DFT results

SevenNet-0 (machine-learned potential) gives Ti4CoNi3 [Amm2] (remark: doubtful: the cell and its end members may not have kept one structure) a ΔH_mix relative to TiCo (Cmcm) and TiNi (Cmcm) of 2.128 meV atom⁻¹.
HSEsol predicts that orthorhombic Ti₄Co₃Ni [Amm2, No. 38] (remark: doubtful: it includes the strain energy of another functional's geometry) has a ΔH_mix relative to TiCo (Cmcm) and TiNi (Cmcm) of 33.72 meV atom⁻¹.